Simulation summary

Within SevenNet-0 (machine-learned potential), Li substituting for Ag (site 7 of 8) in AuAg8In3 [P3m1] (1 in 32) is found to have a substitutional energy of -0.59 eV.

Bi substituting for Se (site 3 of 3) in In4Se3S [P63mc] (1 in 18) was studied in mBEEF (remark: doubtful: it includes the strain energy of another functional's geometry), where its substitutional energy equals 2.30 eV.